crystal & system & functional & remark & result \\
\hline
C$_{2}$H$_{2}$* ⟶ CHC* + H* at the Si-terminated (011) facet of PtSi (lattice constants b < a < c) & - & r²SCAN+rVV10//rev-vdW-DF2 & the same calculation in rev-vdW-DF2 missed its lab check & activation barrier from the adsorbed reactant 2.38 eV; energy of the transition state relative to the gas-phase reactant -0.22 eV \\
dissociation of adsorbed Ta(N(CH$_{3}$)$_{2}$)5 into adsorbed Ta(N(CH$_{3}$)$_{2}$)4 and N(CH$_{3}$)$_{2}$ on Al-terminated Al$_{3}$Ta(110) & - & r²SCAN+rVV10//rev-vdW-DF2 & the same calculation in rev-vdW-DF2 missed its lab check & activation barrier from the adsorbed reactant 0.27 eV; energy of the transition state relative to the gas-phase reactant -0.61 eV \\
c-[C(C)CHCHCHCH]* → CHCHCHCHCC* on Mo(110) & - & rev-vdW-DF2 & this method missed its lab check & activation barrier from the adsorbed reactant 0.40 eV \\
the reaction CCN* → CN* + C* on Co/Si-terminated CoSi(100) & - & RPBE//rev-vdW-DF2 & - & activation barrier from the adsorbed reactant 1.62 eV \\
CH$_{2}$NH* ⟶ CHNH* + H* at the Si-terminated (011) facet of IrSi (lattice constants b < a < c) & - & rev-vdW-DF2 & this method missed its lab check & activation barrier from the adsorbed reactant 0.42 eV; energy of the transition state relative to the gas-phase reactant -1.28 eV \\
Ti(NH$_{2}$)Cl$_{4}$* → TiCl$_{4}$* + NH$_{2}$* on N/Ti-terminated TiN(100) & - & r²SCAN+rVV10//rev-vdW-DF2 & the same calculation in rev-vdW-DF2 missed its lab check & activation barrier from the adsorbed reactant 1.19 eV \\
the reaction Al(N(CH3)2)(dmap)* → Al(dmap)* + N(CH3)2* on Al-terminated θ-CuAl2(001) & dmap: 1-dimethylamino-2-propoxide & rev-vdW-DF2 & this method missed its lab check; the saddle has no imaginary mode on a rigid slab & activation barrier from the adsorbed reactant 0.74 eV \\
reaction Rh(acac)(cod)* → Rh(acac)* + cod* on Rh(111) precovered with 2.5 CH3 per nm² & 1.57 nm² cell, acac: acetylacetonate, cod: 1,5-cyclooctadiene & RPBE//rev-vdW-DF2 & the layer rearranges into a higher form than its reference, and a lower one may exist; the search may have missed a lower arrangement of the layer; DFT didn't follow the whole path; the reactant is unbound in this method, so this means little & activation barrier from the adsorbed reactant 1.94 eV \\
reaction (EtCp)* → cyclo[C(CHCH3)CHCHCHCH]* + H* on Si-terminated NiSi2(111) & - & RPBE//rev-vdW-DF2 & - & activation barrier from the adsorbed reactant 0.98 eV \\
SiH$_{3}$SiH$_{2}$_ads → SiH$_{3}$_ads + SiH$_{2}$_ads step on the Ru/Si-terminated surface of CsCl-type RuSi(110) & - & optB88-vdW//rev-vdW-DF2 & the same calculation in rev-vdW-DF2 missed its lab check; a bond is so stretched that an adsorbate may be little more than its pieces & activation barrier from the adsorbed reactant 0.84 eV \\
NH$_{3}$* → NH$_{2}$* + H* on Ru(0001) precovered with 9.8 CH/nm² & supercell area of 1.02 nm² & optB88-vdW//rev-vdW-DF2 & the same calculation in rev-vdW-DF2 missed its lab check on clean surfaces' barriers; the barrier may be too high, as the path starts above the reactants' lowest state & activation barrier from the adsorbed reactant 1.32 eV; reverse activation barrier from the separately adsorbed products 1.37 eV; energy of the transition state less that on the clean surface, both relative to the gas 0.18 eV \\
CH$_{3}$C(C)CH$_{2}$* → CH$_{3}$C(C)CH* + H* on Ni(111) & - & RPBE//rev-vdW-DF2 & - & activation barrier from the adsorbed reactant 0.56 eV \\
reaction OH* → H* + O* on Al-terminated RuAl(100) precovered with 20.5 O per nm² & supercell area of 1.07 nm² & RPBE//rev-vdW-DF2 & the surface itself rearranges; the layer rearranges into a higher form than its reference, and a lower one may exist; an adsorbed state may be short-lived; the layer has a lower arrangement that the search missed; the barrier may be too high, as the path starts above the reactants' lowest state; the saddle has no imaginary mode on a rigid slab; may include a further rebuilding of the surface & activation barrier from the adsorbed reactant 2.76 eV \\
splitting of surface-bound NH into hydrogen and nitrogen adatoms on the (111) face of iridium already carrying 7.8 NH per square nanometer & supercell area of 1.03 nm² & r²SCAN+rVV10//rev-vdW-DF2 & the same calculation in rev-vdW-DF2 missed its lab check on clean surfaces' barriers & activation barrier from the adsorbed reactant 1.08 eV; reverse activation barrier from the separately adsorbed products 1.28 eV; energy of the transition state less that on the clean surface, both relative to the gas 1.09 eV \\
Mo(NH)Cl$_{4}$* → MoNCl$_{4}$* + H* on the Mo/N-terminated β-Mo$_{2}$N(001) surface & - & rev-vdW-DF2 & this method missed its lab check; only an estimate, as no saddle converged; further bonds break past the saddle & activation barrier from the adsorbed reactant 1.67 eV \\
HN(CH$_{3}$)$_{2}$* → CH$_{3}$NHCH$_{2}$* + H* on Co(0001) & - & RPBE//rev-vdW-DF2 & - & activation barrier from the adsorbed reactant 1.09 eV; energy of the transition state relative to the gas-phase reactant 0.87 eV \\
the reaction CH3N(CH2)CH3* → CH3N(CH)CH3* + H* on Al-terminated Al3Ti(110) & - & RPBE//rev-vdW-DF2 & - & activation barrier from the adsorbed reactant 1.24 eV \\
CH$_{3}$N(CH$_{3}$)CH$_{2}$CN(CH$_{2}$)CH$_{3}$(a) → CH$_{3}$N(CH$_{3}$)CH$_{2}$CN(CH)CH$_{3}$(a) + H(a) on CoAl(110)-Al/Co & - & rev-vdW-DF2 & this method missed its lab check & activation barrier from the adsorbed reactant 0.36 eV \\
CH$_{3}$NH$_{2}$(a) → CH$_{2}$NH$_{2}$(a) + H(a) on CoSi$_{2}$(110)-Co/Si & - & optB88-vdW//rev-vdW-DF2 & the same calculation in rev-vdW-DF2 missed its lab check & activation barrier from the adsorbed reactant 1.28 eV; energy of the transition state relative to the gas-phase reactant 0.04 eV \\
fragmentation of surface-bound Mo(CH$_{3}$C(CH$_{2}$)(CH$_{3}$)N) into adsorbed atomic molybdenum and adsorbed CH$_{3}$C(CH$_{2}$)(CH$_{3}$)N on the silicon-terminated Mo$_{5}$Si$_{3}$(110) facet & - & rev-vdW-DF2 & this method missed its lab check & activation barrier from the adsorbed reactant 0.94 eV \\
Al–Cl bond cleavage in adsorbed Al(CH$_{3}$CH(CH$_{2}$)CH$_{3}$)Cl to give adsorbed Al(CH$_{3}$CH(CH$_{2}$)CH$_{3}$) and Cl on Al/Ir-terminated IrAl(110) & - & optB88-vdW//rev-vdW-DF2 & the same calculation in rev-vdW-DF2 missed its lab check & activation barrier from the adsorbed reactant 0.27 eV \\
WO$_{2}$(C$_{2}$H$_{5}$)Cl* → WO$_{2}$(C$_{2}$H$_{4}$)Cl* + H* on W(110) & - & optB88-vdW//rev-vdW-DF2 & the same calculation in rev-vdW-DF2 missed its lab check & activation barrier from the adsorbed reactant 1.07 eV \\
the reaction Al(CH3CH(CH2)CH3)2(Cp)* → Al(CH3CH(CH2)CH3)2* + (Cp)* on Al/Sc-terminated Al3Sc(111) & - & optB88-vdW//rev-vdW-DF2 & the same calculation in rev-vdW-DF2 missed its lab check & activation barrier from the adsorbed reactant 0.06 eV; energy of the transition state relative to the gas-phase reactant -1.61 eV \\
the reaction acac* → CH3CCHC(CH3)O* + O* on Al/Ni-terminated NiAl(110) & acac: acetylacetonate & rev-vdW-DF2 & this method missed its lab check & activation barrier from the adsorbed reactant 0.59 eV \\